reaction Al(hfac)I* → Al(hfac)* + I* on Al-terminated θ-CuAl2(001), hfac: hexafluoroacetylacetonate | harmonic transition-state theory on optB88-vdW//rev-vdW-DF2 (remark: the same calculation in rev-vdW-DF2 missed its lab check on barriers) | log10(k_f/s⁻¹) at 200 °C 5.3 | log10(k_f/s⁻¹) at 300 °C 6.7 | log10(k_f/s⁻¹) at 400 °C 7.7 | log10 k_b (s⁻¹ per site, unit coverages) at 300 °C 12.8
amorphous InGaZnO_x (In/Ga/Zn molar ratio 4/2/3), In atom (bonded to 5 O at 2.05 to 2.25 Å) (the lower in coupling of 2 such), undefected host, quenched structure no. 6 | LAK on r2SCAN geometries (remark: such values missed their lab check, which had only other elements; a learned potential made the glass) | ¹¹⁵In quadrupolar coupling constant C_Q 136 MHz
HfZrO4 (space group Pc), Cu replacing Hf, polar orthorhombic phase, Hf and Zr in alternate (001) planes, charge +1, spin 2, about C1 symmetry, nucleus: Zr with 7 O at 2.04 to 2.30 Å, 3.62 Å from the atom with the most spin | r2SCAN on HSE06 geometries (remark: hardly checked against measurements for such a metal; this charge is never the stable one; a lower, rearranged state exists; the isotropic part lacks core polarization; in a test radical the isotropic part was over 25% off the all-electron value) | axial hyperfine parameter b of ⁹¹Zr (defined by A∥ = a + 2b) -0.72 MHz
α-cristobalite SiO2(101) with single silanols (one OH per surface Si) at 4.9 per nm², reaction O-Hf(NEtMe)3* + AcOH → O-Hf(NEtMe)2(OAc)* + HNEtMe (co-reactant's ligand exchange; following O-H* + Hf(NEtMe)4 → O-Hf(NEtMe)3* + HNEtMe; the grafted Hf is bonded to one O and one OH of the surface), cell cross-section 1.63 nm² parallel to the surface | RPBE//r2SCAN+rVV10 (remark: r2SCAN+rVV10 missed its lab check on barriers; a higher saddle may lie on the way; the saddle may be that of another motion) | barrier height referenced to the adsorbed state 0.74 eV | E_TS relative to separated reactants 0.52 eV